First-principles data

1. SnSi₄C (Imm2): rSCAN calculated band gap 0.00 eV
2. In2Al5GaTe4S4 (Cm), +2.4% biaxial strain in the (100) plane: PBEsol+D3(BJ) calculated band gap 0.22 eV
3. AlCo₆Mg₅ (Immm): PBEsol calculated band gap 0.00 eV
4. VCo3 (Pm-3m), +1% biaxial strain in the (111) plane: HSE06 calculated band gap 0.00 eV
5. InBN₂ (P6̄m2): BEEF-vdW (remark: doubtful: it relaxed to a cell whose proportions differ from the given one's by over 8%) calculated band gap 0.00 eV
6. Bi2Sb2STe5 (R3m), +2% uniaxial strain along [11-20], other dimensions held: HSE06+D3 calculated band gap 0.75 eV
7. Ba3Fe2GeO9 (P-3m1): r2SCAN calculated band gap 0.00 eV
8. InNb₆Ti (Amm2), P = 6 GPa: r2SCAN calculated band gap 0.00 eV
9. InGaSSe (R3m): evGW@r²SCAN calculated band gap 1.90 eV
10. AmS₂ (P2₁/m): HSE06 (remark: not the ground state) calculated band gap 0.00 eV
11. SnCd₂STeSe (Cmcm), using the Pb₂SnSTeSe cell parameters: mTASK (remark: doubtful: so small a gap may close between the k-points) calculated band gap 0.07 eV
12. IrCo3Ni (Imm2), +1% biaxial strain in the (010) plane: SOGGA calculated band gap 0.00 eV